Computed values

Task: estimate the MS-PBEl result for Mo2GeSi3 [Amm2].
Answer: density of electronic states g(E) within roughly 0.2 eV on either side of the Fermi level 0.083 states/eV per atom

Q: What does revPBE0 give for AlB4P3As2 [R3m] (at 1.5 GPa)?
A: The computed bandgap energy is 1.6 eV.

Q: What does HSE06 hybrid DFT give for Al (-1.2% uniaxial strain along [111])?
A: The density of electronic states g(E) within roughly 0.2 eV on either side of the Fermi level is 0.349 states/eV per atom, the mean carrier speed at the Fermi energy is 16.23 10⁵ m/s, the energy relative to the unstrained structure is 0.506 meV atom⁻¹ and the σ_uniaxial (tensile > 0) is -1.440 GPa.

Task: estimate the DFT-LDA result for Ga6AlP3As4 [R3m].
Answer: computed bandgap energy 0.8 eV

Q: What does DFT-LDA give for CaInVF6 [P312] (remark: doubtful: it includes the strain energy of another functional's geometry)?
A: The formation energy per atom is -3.1 eV atom⁻¹.

Task: estimate the r2SCAN meta-GGA result for PdNi2Al [P4/mmm] (-1.5% uniaxial strain along [001], other dimensions held).
Answer: density of electronic states g(E) within roughly 0.2 eV on either side of the Fermi level 0.594 states/eV per atom, mean carrier speed at the Fermi energy 3.331 10⁵ m/s, spin polarisation near the Fermi level -64.40 %, maximum atom-resolved spin moment 0.438 μB, energy relative to the unstrained structure 2.306 meV atom⁻¹ and σ_uniaxial (tensile > 0) -4.140 GPa

Task: estimate the r2SCAN meta-GGA result for Al4NP3 [P-4m2].
Answer: conduction-band effective mass 0.28 mₑ

Task: estimate the PBEsol0 result for MgHg3SSe2Te [Cm] (-1.2% biaxial strain in the (100) plane).
Answer: computed minimum direct band gap 1.346 eV

Q: What does PBEsol+DMFT give for Heusler NbCo2Al [Fm-3m] (+4.5% shear strain between [001] and [110])?
A: The long-time d-shell moment in the paramagnet (maximum over sites) is 0.559 μB, the largest instantaneous d-electron local moment is 1.708 μB and the QP mass enhancement is 2.038.

Q: What does MACE-MPA-0 (machine-learned potential) give for Sc3Hf2AlRh6 [Immm] (-2.4% biaxial strain in the (010) plane)?
A: The lowest q = 0 optical phonon frequency ν_opt (minus sign if imaginary) is 76.27 1/cm.

Task: estimate the DFT-LDA result for KNaZn2P2 [P4mm] (on the lattice of RbNaZn2P2).
Answer: lowest q = 0 optical phonon frequency ν_opt (minus sign if imaginary) 94.78 1/cm

Q: What does r2SCAN meta-GGA give for KLaBaF6 [P-6] (on the lattice of KLaPbF6)?
A: The computed minimum direct band gap is 7.454 eV.

Q: What does GGA-PBEsol give for CaLaPTe [R3m]?
A: The Debye temperature from elastic constants is 280.0 K.

Task: estimate the r2SCAN meta-GGA result for SiGe [I212121].
Answer: lattice parameter a 5.549 Å, cell parameter along the b axis 5.549 Å, lattice constant c 11.10 Å, ρ_calc 3.915 g/cm³ and mean distance to the closest neighbouring atom 2.383 Å

Task: estimate the GGA-PBEsol result for ScSb2Se2S2Br [C2/m].
Answer: conduction-band effective mass 0.56 mₑ

Q: What does DFT-LDA give for SnPbGe4S2Te4 [Cm]?
A: The conduction-band effective mass is 0.21 mₑ.

Task: estimate the r2SCAN meta-GGA result for AlBNP [Pmc21].
Answer: average volume per atom 12 Å3/atom

Task: estimate the rMS-RPBEl result for AgK2Rb2F5 [C2/m].
Answer: computed bandgap energy 3.3 eV

Task: estimate the r2SCAN meta-GGA result for MgZn3Se2Te2 [Pm] (on the lattice of CdZn3Se2Te2) (remark: without LO-TO splitting).
Answer: ω_max(Γ) 272 1/cm

Q: What does vdW-DF3-opt1 give for PbCdTe2 [P3m1]?
A: The computed bandgap energy is 0.3 eV.

Task: estimate the PET-MAD-S 1.6 (machine-learned potential) result for VWN [Imma].
Answer: average volume per atom 11 Å3/atom

Q: What does HSE06 hybrid DFT give for Mg5ZnTe6 [P-31m] (+1% uniaxial strain along [0001])?
A: The computed bandgap energy is 0.6 eV.

Q: What does DFT-LDA give for SnPbCl4 [P-1] (remark: doubtful: it includes the strain energy of another functional's geometry)?
A: The ΔE_mix vs. P21/m PbCl2 and P21/m SnCl2 is 2.071 meV atom⁻¹.

Task: estimate the PET-OMAD-S (machine-learned potential) result for MgHgS2 [Pmc21].
Answer: average volume per atom 24 Å3/atom